DFT results

Formula	Space group	Method	net magnetic moment μ [μ_B/atom]	expt.
TiW2Tc intermetallic	F-43m, No. 216	r2SCAN	0.00	-
yttrium dibromide	I4/mmm, No. 139	r2SCAN+rVV10	0.00	-
orthorhombic bismuth chromite	-	r2SCAN+U	0.00	BiCrO3 (C2/c): saturation moment per atom = 0.01 μB (in a saturating field, approximate weak net moment of antiferromagnet, below 120 K)
Cs2RbHf3Ge3SbO16	Cm, No. 8	r2SCANh	0.00	-
La4Tl3 intermetallic	R-3, No. 148	r2SCAN	0.00	-
Pt2HgSb	Pbcm	r2SCAN	0.00	-
scandium hafnium nitride (ScHf4N4)	I4/m, No. 87	r2SCAN	0.00	-
Ge2O3	R-3c, No. 167	HSE06	0.00	-
CaCu2O4	I41/a	r2SCANh	0.00	-
barium lead sulfide (BaPbS3)	Pnma, No. 62	r2SCAN	0.00	-
barium hexafluorostannate	R-3, No. 148	r2SCAN	0.00	-
KTl15Bi4 intermetallic	P4/mmm, No. 123	r2SCAN+rVV10	0.00	-